Simulation summary

With DFT-PBEsol, we obtain for a supported 3-atom Pt cluster on hydroxylated m-HfO2(-111) bearing 2.3 terminal and 2.3 bridging OH groups per square nanometre (lowest form found, unreacted with the surface) (remark: the same calculation in r2SCAN+rVV10 missed its lab check; the program warned about an electronic state) a binding energy per atom against free atoms (positive if bound) of 4.29 eV.